The (130) surface of La4ThPo5 (I4/m) was studied in DFT-r2SCAN, where its work function Φ equals 2.6 eV.
the (221) Cu3Al surface (C2/m, No. 12) was studied in DFT-r2SCAN, where its work function Φ equals 4.8 eV.
Within DFT-r2SCAN, the (112) surface of YRe2SiC (Cmcm) is found to have a work function Φ of 4.2 eV.
the (110) Ba2HfNbO6 surface (Fm-3m, No. 225) was studied in DFT-PBEsol, where its work function Φ equals 2.8 eV.
the (100) rocksalt manganese mononitride surface (Fm-3m, No. 225) was studied in DFT-r2SCAN, where its work function Φ equals 3.8 eV.
the (311) Y6Al2N surface (Fm-3m, No. 225) was studied in DFT-r2SCAN, where its work function Φ equals 3.1 eV.
the (101) L10 FeNi surface was studied in DFT-r2SCAN, where its work function Φ equals 4.9 eV.
Within DFT-PBEsol, a (100)-oriented surface of TlS (thallium monosulfide) (Fm-3m, No. 225) is found to have a work function Φ of 4.7 eV.
Within r2SCAN+rVV10, the (021) W5Mo surface (Cmmm, No. 65) is found to have a work function Φ of 4.5 eV.
the (210) perovskite Sc3AlN surface was studied in DFT-r2SCAN, where its work function Φ equals 3.3 eV.
the (100) ScHfPt6 surface (Fm-3m, No. 225) was studied in DFT-r2SCAN, where its work function Φ equals 4.8 eV.
the (012) Hf3CN surface (Fddd, No. 70) was studied in DFT-r2SCAN, where its work function Φ equals 3.2 eV.
Within DFT-r2SCAN, the (103) Hf3C2N surface (Immm, No. 71) is found to have a work function Φ of 3.0 eV.
the (102) chalcopyrite-type CuPN2 surface was studied in DFT-r2SCAN, where its work function Φ equals 5.5 eV.
Measurements on Si (Fd-3m) find a work function of 4.6 eV (single crystal, (111) face, 7x7 reconstructed clean surface). Within DFT-r2SCAN, a (111)-oriented surface of Si (silicon) (Ia-3, No. 206) is found to have a work function Φ of 4.8 eV.
The (10-10) surface of TiTaRe2 (R-3m) was studied in DFT-r2SCAN, where its work function Φ equals 4.1 eV.
the (312) Mo6IrSi surface (Pm-3, No. 200) was studied in DFT-PBEsol, where its work function Φ equals 4.3 eV.
Within DFT-r2SCAN, the (10-10) LaMgPt surface (P-62m, No. 189) is found to have a work function Φ of 2.7 eV.
the (210) Ta3Cu surface (Pm-3n, No. 223) was studied in DFT-r2SCAN, where its work function Φ equals 4.3 eV.
Within DFT-r2SCAN, the (01-12) BiScGaO4 surface (R-3m, No. 166) is found to have a work function Φ of 3.5 eV.
the (112) Cu2MnGe surface (I4/mmm, No. 139) was studied in DFT-r2SCAN, where its work function Φ equals 4.6 eV.
The (001) surface of RbBa3O2 (P21/m) was studied in DFT-r2SCAN, where its work function Φ equals 2.1 eV.
the (310) Pt5Ga3 surface (Cmmm, No. 65) was studied in DFT-r2SCAN, where its work function Φ equals 4.7 eV.
the (041) CsBa2Ir surface (Cmcm, No. 63) was studied in r2SCAN+rVV10, where its work function Φ equals 2.2 eV.